Simulation summary

| compound | symmetry | case | functional | result |
|---|---|---|---|---|
| TaPt2S2Se4 | P3m1 | neutral sulfur on the selenium site (SSe) (site 2 of 4), simulation box of 36 atoms | vdW-DF-cx | DOS within ~0.4 eV of EF 0.258 states/eV per atom |
| tantalum niobium tungsten sulfide TaNb2WS8 | R3m | selenium on the sulfur site (SeS) (site 5 of 8), on 1 of 24 sublattice sites | optB88-vdW | DOS within ~0.4 eV of EF 0.534 states/eV per atom |
| SnS | Amm2 | P substituting for S (4-fold site), 1 in 12 | DFT-HSE06 | DOS within ~0.4 eV of EF 0.175 states/eV per atom |
| LaNiGa intermetallic | P63/mmc | - | DFT-PBEsol | DOS within ~0.4 eV of EF 0.893 states/eV per atom |
| β-NiAl | - | - | BEEF-vdW | DOS within ~0.4 eV of EF 0.451 states/eV per atom |
| Zr2Ti4NbN7 | Immm | Mn substituting for Ti (site 1 of 2), 12.5% Mn | DFT-r2SCAN | DOS within ~0.4 eV of EF 0.369 states/eV per atom; spin polarization ratio near the Fermi energy -1.09 %; total spin magnetic moment of the cell 4.505 μB; highest spin magnetic moment among all atomic sites 4.022 μB |
| magnesium lanthanum nickel silicide MgLaNi2Si2 | P-3m1 | - | DFT-r2SCAN | DOS within ~0.4 eV of EF 0.572 states/eV per atom |
| vanadium indium oxide VInO3 | R3c | - | WC | DOS within ~0.4 eV of EF 0.550 states/eV per atom; spin polarization ratio near the Fermi energy 98.28 %; highest spin magnetic moment among all atomic sites 1.664 μB |